DFT results

According to a mean-field microkinetic model on optB88-vdW//rev-vdW-DF2 (worse than guessing on published processes), thermal ALD of Ir on Ir(111) using sequential pulses of CpIr(CO)2, CH3CH2I and H2 (doses: 10 Pa for 2 s then 100 Pa for 10 s then 100 Pa for 10 s, with 5 s purges) (remark: this model missed its lab check; the precursor already loosens a ligand as it lands; the model has no sink for the precursor's carbon, so any that stays limits growth; self-limited growth, with solid C favoured) has a net Ir growth per cycle (400 °C) of 3.4 atoms/nm².